Q: What does HSE06-D3(BJ)//r2SCAN+rVV10 with a ωB97M-V cluster correction give for the etch step (*O)SiF3 + HF(g) + NH3(g) → *OH + NH3(g) + SiF4(g) (HF breaking the last Si-O back bond, with NH3 as the proton's relay) on α-cristobalite SiO2(101) with 4.9 single silanols per nm² (1.63 nm² cell) (remark: r2SCAN+rVV10 missed its lab check on barriers; a barrierless path may exist; a higher saddle may lie on the way; a lower path may exist; a proton is already shared or passed in the adsorbed state; the saddle covers only a later part of the step)?
A: The activation barrier (from the adsorbed state) is 0.76 eV and the overall barrier (largest rise from any state to a later one, desorption included) is 1.84 eV.

Q: What does HSE06-D3(BJ)//r2SCAN+rVV10 give for the etch step *Zn + *OH + HF(g) → *Zn-F + H2O(g) (HF turning OH into H2O) on hydroxylated wurtzite ZnO(10-10), with 3.0 terminal OH, 3.0 bridging OH and 3.0 H2O per nm² (1.34 nm² cell)?
A: The theoretical gap of the thin slab with its surface states (before the step) is 3.11 eV, the highest occupied level of the slab (before the step, relative to vacuum) is -6.80 eV, the lowest unoccupied level of the slab (before the step, relative to vacuum) is -3.69 eV, the theoretical gap of the thin slab with its surface states (at the transition state) is 3.11 eV, the theoretical gap of the thin slab with its surface states (after the step, with any gaseous product gone) is 3.11 eV and the highest occupied level of the slab (after the step, with any gaseous product gone, relative to vacuum) is -7.08 eV.

Q: What does r2SCAN+rVV10 give for the reaction N-H* + N-B(NH2)2* → (N)2B(NH2)* + NH3 (condensation; following N-H* + BCl3 → N-BCl2* + HCl and then N-BCl2* + NH3 → N-BCl(NH2)* + HCl and then N-BCl(NH2)* + NH3 → N-B(NH2)2* + HCl; the grafted B is bonded to one NH of the surface) on β-phase Si3N4(0001) at coverages of 6.0 NH2 nm⁻² and 6.0 NH nm⁻² (1.50 nm² cell)?
A: The length of the new B-N bond in the product is 1.52 Å.

Q: What does ωB97M-V/SMD//B3LYP-D4 give for the aqueous cleavage of the Ge-N bond of GeF3-NH2 (a cluster model of the oxidised surface of a nitride of Ge) by HF with H3O⁺ (3 further explicit waters, etchant at 1 mol/L, its parts already together, an alternative to the lowest path found, associative path) (remark: this method missed its lab check; rough, as a constrained structure stands in for a saddle)?
A: The Gibbs energy barrier at 25 °C (largest rise from the reactants or any minimum reached first) is 97.2 kJ/mol.